Simulation summary

## Nb2S3 (C2/m)
DFT (PBEsol) results
crystallographic density D<sub>x</sub>: 5.447 g/cc
mean nearest-neighbour (NN) spacing: 2.458 Å
lattice parameter along the a axis: 13.30 Å
unit-cell parameter b: 3.270 Å
unit-cell parameter c: 9.605 Å
β angle of the conventional unit cell: 124.6 °
measured: Nb2S3 (phase not stated): density 5.9 g/cm³ (pycnometry)

## Sc<sub>2</sub>BiSbO<sub>8</sub> (Immm)
hybrid DFT (HSE06) results
crystallographic density D<sub>x</sub>: 6.198 g/cc
mean nearest-neighbour (NN) spacing: 2.012 Å
lattice parameter along the a axis: 6.398 Å
unit-cell parameter b: 6.641 Å
unit-cell parameter c: 6.918 Å
average nearest-neighbor distance around Bi (CN = 6): 2.091 Å

## Ta<sub>2</sub>WTe<sub>4</sub>S<sub>2</sub> (Cm)
r2SCAN+D3(BJ) results
crystallographic density D<sub>x</sub>: 8.534 g/cc
mean nearest-neighbour (NN) spacing: 2.564 Å
lattice parameter along the a axis: 14.55 Å
unit-cell parameter b: 3.528 Å
unit-cell parameter c: 9.512 Å
β angle of the conventional unit cell: 116.8 °

## stannite Zn2CuGaSe4 (I-42m)
DFT (PBEsol) results
crystallographic density D<sub>x</sub>: 5.466 g/cc
mean nearest-neighbour (NN) spacing: 2.410 Å
lattice parameter along the a axis: 5.615 Å
unit-cell parameter c: 11.18 Å
average nearest-neighbor distance around Zn (CN = 4): 2.440 Å

## lanthanum orthoantimonate (LaSbO<sub>4</sub>) (I4<sub>1</sub>/a)
hybrid DFT (HSE06) results
crystallographic density D<sub>x</sub>: 6.284 g/cc
mean nearest-neighbour (NN) spacing: 1.990 Å
lattice parameter along the a axis: 5.416 Å
unit-cell parameter c: 11.70 Å
average nearest-neighbor distance around Sb (CN = 4): 1.891 Å

## CaMgTe<sub>2</sub>Mo<sub>2</sub>O<sub>12</sub> (P-4)
r2SCAN+rVV10 results
crystallographic density D<sub>x</sub>: 4.813 g/cc
mean nearest-neighbour (NN) spacing: 1.856 Å
lattice parameter along the a axis: 5.228 Å
unit-cell parameter c: 8.882 Å
average nearest-neighbor distance around Mg (CN = 6): 2.262 Å
average nearest-neighbor distance around Ca (CN = 6): 2.386 Å

## Ag1 B1 Cd1 Hg1 Se4 (I4̄, tetragonal)
DFT (r2SCAN) results
crystallographic density D<sub>x</sub>: 6.458 g/cc
mean nearest-neighbour (NN) spacing: 2.301 Å
lattice parameter along the a axis: 5.805 Å
average nearest-neighbor distance around Hg (CN = 4): 2.739 Å
average nearest-neighbor distance around Cd (CN = 4): 2.652 Å

## Sc<sub>4</sub>Tl<sub>3</sub>InSe<sub>8</sub> (R-3m)
hybrid DFT (HSE06) results
crystallographic density D<sub>x</sub>: 6.123 g/cc
mean nearest-neighbour (NN) spacing: 2.866 Å
lattice parameter along the a axis: 7.906 Å
unit-cell parameter c: 23.14 Å
average nearest-neighbor distance around In (CN = 6): 3.277 Å
average nearest-neighbor distance around Tl (CN = 6): 3.285 Å

## MnNb<sub>5</sub>Ge<sub>2</sub> (P-4m2)
DFT (PBEsol) results
crystallographic density D<sub>x</sub>: 8.783 g/cc
mean nearest-neighbour (NN) spacing: 2.567 Å
lattice parameter along the a axis: 5.029 Å
unit-cell parameter c: 4.969 Å
average nearest-neighbor distance around Mn (CN = 14): 2.909 Å
average nearest-neighbor distance around Nb (CN = 14): 2.911 Å

## Ga4As3N (Pm-3m)
DFT (r2SCAN) results
crystallographic density D<sub>x</sub>: 6.363 g/cc
mean nearest-neighbour (NN) spacing: 2.566 Å
average nearest-neighbor distance around N (CN = 6): 2.566 Å
average nearest-neighbor distance around As (CN = 6): 2.566 Å

## Pb₃STeSe (C2)
hybrid DFT (HSE06) results
crystallographic density D<sub>x</sub>: 7.885 g/cc
mean nearest-neighbour (NN) spacing: 3.030 Å
average nearest-neighbor distance around Se (CN = 6): 3.110 Å
average nearest-neighbor distance around Te (CN = 6): 3.197 Å

## NiRu8 (I4/mmm)
DFT (r2SCAN) results
crystallographic density D<sub>x</sub>: 12.03 g/cc
mean nearest-neighbour (NN) spacing: 2.651 Å
lattice parameter along the a axis: 7.984 Å
unit-cell parameter c: 3.756 Å
average nearest-neighbor distance around Ru (CN = 12): 2.660 Å